Computed values

formula  space group  system  theory  result
PtNi3Al4  Cmmm  (100) slab, 14.6 Å thick film  PBE  work function 4.06 eV
3R-molybdenum(IV) sulfide  -  two-dimensional crystal, 1L nanosheet  r²SCAN+rVV10  hole mass (harmonic mean over directions) 0.560 m_e